{"compound": "Ca- and Nb-codoped o-HfO₂ (Pca2₁), Ca at 6.25% and Nb at 12.5% of the cation sublattice", "system": "all stresses relaxed to zero, one SQS model Hf₂₆Nb₄Ca₂O₆₄, homogeneous (not domain-wall) switching with polar and spacer layers swapped", "method": "PBEsol", "remark": "not checked against measurements; another path to the same state is lower", "ferroelectric switching barrier [meV per formula unit]": 65.7}